compound & case & functional & remark & initial-state In 1s binding-energy shift (relative to its element's mean in the defect-free film) [eV] & initial-state In 1s binding-energy shift (relative to the same atom without the defect) [eV] \\
\hline
amorphous InZnO_x (In/Zn = 2/1) & In atom (bonded to 5 O; 2.81 Å from the defect) at interstitial H (charge -1; as H on metal; nearest metals Zn at 1.6 Å, Zn at 2.2 Å, Zn at 2.7 Å, In at 2.8 Å and Zn at 3.0 Å) & DFT-r2SCAN & not checked against measurements; a learned potential made the glass; usually not the lowest form at this charge; includes a lasting rearrangement of the glass; without the cell's charged background, about 0.2 eV higher per unit of positive charge; with the core hole its sign may differ & -0.12 & 0.11 \\